Calculated properties

r²SCAN gives monoclinic Bi3 Cu2 P1 Pb2 [C2] an average distance from the Pb site to the atoms in its nearest-neighbour shell of 2.653 Å.
r2SCAN+rVV10 predicts that monoclinic Cl7 F1 Ge2 Pb1 [Cm] has an average distance from the Pb site to the atoms in its nearest-neighbour shell of 2.386 Å.